First-principles data

scalar-relativistic r2SCAN run on isolated neutral Cl–Rb atom pair, minimum-energy electronic state among those found finished: energy of the HOMO with the atoms 1.1 Å apart = -2.67 eV, energy of the HOMO with the atoms 1.2 Å apart = -2.82 eV, energy of the HOMO with the atoms 1.3 Å apart = -2.76 eV, energy of the HOMO with the atoms 1.4 Å apart = -2.64 eV, energy of the HOMO with the atoms 1.5 Å apart = -2.65 eV, energy of the HOMO with the atoms 1.6 Å apart = -2.39 eV
scalar-relativistic r2SCAN run on isolated neutral Rh–Pd atom pair, minimum-energy electronic state among those found finished: energy of the HOMO with the atoms 0.8 Å apart = -4.73 eV, energy of the HOMO with the atoms 0.9 Å apart = -4.98 eV, energy of the HOMO with the atoms 1 Å apart = -5.21 eV, energy of the HOMO with the atoms 1.1 Å apart = -5.24 eV, energy of the HOMO with the atoms 1.2 Å apart = -4.53 eV, energy of the HOMO with the atoms 1.3 Å apart = -4.38 eV
scalar-relativistic r2SCAN run on an isolated pair of neutral Cr and Tl atoms, lowest electronic state found finished: energy of the HOMO with the atoms 2.2 Å apart = -3.23 eV, energy of the HOMO with the atoms 2.4 Å apart = -3.48 eV, energy of the HOMO with the atoms 2.6 Å apart = -3.49 eV
scalar-relativistic r2SCAN run on isolated neutral Cr–Nb atom pair, minimum-energy electronic state among those found finished: energy of the HOMO with the atoms 1.2 Å apart = -3.06 eV, energy of the HOMO with the atoms 1.3 Å apart = -3.18 eV, energy of the HOMO with the atoms 1.4 Å apart = -3.36 eV, energy of the HOMO with the atoms 1.5 Å apart = -3.57 eV, energy of the HOMO with the atoms 1.6 Å apart = -3.48 eV, energy of the HOMO with the atoms 1.8 Å apart = -4.19 eV
scalar-relativistic r2SCAN run on isolated neutral P–Fe atom pair, minimum-energy electronic state among those found finished: energy of the HOMO with the atoms 1.1 Å apart = -3.79 eV, energy of the HOMO with the atoms 1.2 Å apart = -4.13 eV, energy of the HOMO with the atoms 1.3 Å apart = -4.43 eV, energy of the HOMO with the atoms 1.4 Å apart = -4.57 eV, energy of the HOMO with the atoms 1.5 Å apart = -4.63 eV, energy of the HOMO with the atoms 1.6 Å apart = -4.66 eV
scalar-relativistic r2SCAN run on isolated neutral Ga–I atom pair, minimum-energy electronic state among those found finished: energy of the HOMO with the atoms 0.3 Å apart = -3.16 eV, energy of the HOMO with the atoms 0.35 Å apart = -4.42 eV, energy of the HOMO with the atoms 0.4 Å apart = -1.61 eV, energy of the HOMO with the atoms 0.45 Å apart = -2.75 eV, energy of the HOMO with the atoms 0.5 Å apart = -2.52 eV, energy of the HOMO with the atoms 0.6 Å apart = -2.51 eV
scalar-relativistic r2SCAN run on an isolated pair of neutral Li and S atoms, lowest electronic state found finished: energy of the HOMO with the atoms 0.6 Å apart = -5.01 eV, energy of the HOMO with the atoms 0.7 Å apart = -4.60 eV, energy of the HOMO with the atoms 0.8 Å apart = -4.33 eV, energy of the HOMO with the atoms 0.9 Å apart = -4.15 eV, energy of the HOMO with the atoms 1 Å apart = -4.15 eV, energy of the HOMO with the atoms 1.1 Å apart = -4.78 eV
scalar-relativistic r2SCAN run on isolated neutral S–Pd atom pair, minimum-energy electronic state among those found finished: energy of the HOMO with the atoms 0.25 Å apart = -6.01 eV, energy of the HOMO with the atoms 0.3 Å apart = -6.56 eV, energy of the HOMO with the atoms 0.35 Å apart = -7.55 eV, energy of the HOMO with the atoms 0.4 Å apart = -7.34 eV, energy of the HOMO with the atoms 0.45 Å apart = -6.78 eV, energy of the HOMO with the atoms 0.5 Å apart = -6.32 eV